Computed values

## TiRhCoSn (space group #216), (110)-oriented surface, d_slab = 4.4 Å
GAM results
remark: not the ground state
vacuum work function: 3.90 eV

## WTiC2 (space group #157), (10-10)-oriented surface, d_slab = 14.8 Å
HSE results
vacuum work function: 5.04 eV

## ScAlGe (space group P4/nmm), (100) surface, 15.4 Å film
DFT-LDA results
vacuum work function: 4.04 eV

## NbSn2S6 (space group #148), isolated sheet, 1L nanosheet
r²SCAN results
remark: doubtful: the cells may differ in a second way, such as a distortion that only some of them made, so their differences needn't come from the stated change
vacuum work function: 6.08 eV

## Mg4Pt2Ga3, thin film exposing the (100) face, ~14 Å thick, indexed on the ordered crystal's axes
GGA-PBEsol results
vacuum work function: 3.15 eV

## Ta2N (space group P-31m), (10-11) surface, 13.4 Å film
vdW-DF-cx results
vacuum work function: 3.10 eV

## AgSnMnTe3, thin film exposing the (001) face, film thickness ~9 Å, plane indexed on the ordered lattice, Se replacing the outermost Te atoms
DFT-LDA results
vacuum work function: 5.11 eV

## ordered In0.5Ga0.5Bi (space group #12), (110)-oriented surface, d_slab = 12.8 Å
GGA-PBEsol results
vacuum work function: 4.06 eV